formula, space group, case, functional, average nearest-neighbour interatomic distance [Å], film thickness measured between the outermost atomic centers [Å], min. internuclear distance [Å]
PtSeTe, P3m1, "(11-20) surface, 9.8 Å slab", DFT-PBEsol, 2.499, 7.554, 2.419
rhombohedral perovskite BiAlO3, -, "(11-20) surface, 8.0 Å slab", DFT-PBEsol, 1.929, 7.395, 1.785